Y3Ag2Si4 (C2/m) was studied in DFT (LDA), where its average DOS within approximately ±0.2 eV of the Fermi level equals 0.342 states/eV per atom.
A (100) thin film of Ga2Pt2Ca (about 8 Å thick (on the ordered crystal's own axes)) was studied in r2SCAN-L, where its average DOS within approximately ±0.2 eV of the Fermi level equals 0.429 states/eV per atom.
A (110) thin film of In3PdSc4 (about 9 Å thick (on the ordered crystal's own axes)) was studied in DFT (r2SCAN), where its average DOS within approximately ±0.2 eV of the Fermi level equals 0.729 states/eV per atom.
Within DFT (PBEsol), MoTa3(100) (I4/mmm, #139) (9.2 Å film) is found to have an average DOS within approximately ±0.2 eV of the Fermi level of 1.078 states/eV per atom.
The (11-20) surface of Pt3Ni4 (R3m) (6.6 Å film) was studied in DFT (r2SCAN), where its average DOS within approximately ±0.2 eV of the Fermi level equals 0.724 states/eV per atom, its spin polarization around the Fermi energy equals -50.60 % and its maximum local spin moment equals 1.248 μ_B.
Within hybrid DFT (HSE06), Mo2W3Nb4 (P-3m1, #164) is found to have an average DOS within approximately ±0.2 eV of the Fermi level of 0.458 states/eV per atom.
Within HSE06+D3(BJ), WNb2S5Se (Cm, #8) is found to have an average DOS within approximately ±0.2 eV of the Fermi level of 0.472 states/eV per atom.
Within DFT (PBEsol), BiNbZr3(100) (C2/m, #12) (10.9 Å film) is found to have an average DOS within approximately ±0.2 eV of the Fermi level of 1.068 states/eV per atom.
Within r2SCAN+SOC, BaPt2As2 (I4/mmm) is found to have an average DOS within approximately ±0.2 eV of the Fermi level of 0.485 states/eV per atom.
D019 PtCo3(0001) (6.1 Å film) was studied in HSEsol (remark: doubtful), where its average DOS within approximately ±0.2 eV of the Fermi level equals 0.253 states/eV per atom and its spin polarization around the Fermi energy equals -2.09 %.
Within DFT (PBEsol), Sc5SiSe4(100) (I4/m, #87) (8.6 Å film) is found to have an average DOS within approximately ±0.2 eV of the Fermi level of 0.505 states/eV per atom.
In4Cu5Ni3(10-10) (P-3m1, #164) (11.1 Å film) was studied in hybrid DFT (HSE06), where its average DOS within approximately ±0.2 eV of the Fermi level equals 0.349 states/eV per atom.
Al4Pt2Mn(10-11) (R-3m, #166) (10.8 Å film) was studied in DFT (LDA), where its average DOS within approximately ±0.2 eV of the Fermi level equals 0.574 states/eV per atom, its spin polarization around the Fermi energy equals -59.24 % and its maximum local spin moment equals 2.157 μ_B.
InAuPt2La3Mg2(010) (Amm2, #38) (19.7 Å film) was studied in HISS, where its average DOS within approximately ±0.2 eV of the Fermi level equals 0.580 states/eV per atom.
Within r2SCAN+SOC, AlAgLa4 (P4/mmm, #123) is found to have an average DOS within approximately ±0.2 eV of the Fermi level of 1.127 states/eV per atom.
Within hybrid DFT (HSE06), a freestanding sheet of MoTaS3Te (P2/m, #10) (1 layer) is found to have an average DOS within approximately ±0.2 eV of the Fermi level of 0.361 states/eV per atom.